We ran r2SCAN+SOC on Sn_i (q = 0) in ordered Sn0.5Ge0.4375Si0.0625 in P3m1 (supercell of 48 atoms) and found that its mean density of states in a window of roughly ±0.4 eV centred on E_F is 0.153 states/eV per atom.
We ran DFT-r2SCAN on Si substituting for Mo in Mo2Ga2C in P63/mmc (1 in 16) and found that its mean density of states in a window of roughly ±0.4 eV centred on E_F is 0.419 states/eV per atom.
We ran DFT-HSE06 on Sr_Ca (next to 10 Ag and 8 Zn) in Zn5Ag5Ca2 in Pmmm (substituted fraction x = 1/4) and found that its mean density of states in a window of roughly ±0.4 eV centred on E_F is 0.372 states/eV per atom.
We ran DFT-HSE06 on NiSe2 in I41/amd and found that its mean density of states in a window of roughly ±0.4 eV centred on E_F is 0.259 states/eV per atom.